* Au<sub>2</sub>CdSiS<sub>3</sub>Te (Cm, monoclinic): hybrid DFT (HSE06) average nearest-neighbor distance at the 4-coordinate Au site 2.717 angstrom
* Au2CdGeSe3Te (Cm): DFT (r2SCAN) average nearest-neighbor distance at the 4-coordinate Au site 2.692 angstrom
* Au<sub>2</sub>HgSiSSe<sub>3</sub> (Cm, monoclinic): hybrid DFT (HSE06) average nearest-neighbor distance at the 4-coordinate Au site 2.745 angstrom
* Au<sub>3</sub>PSSe<sub>3</sub> (Cm, monoclinic): DFT-PBEsol average nearest-neighbor distance at the 4-coordinate Au site 2.615 angstrom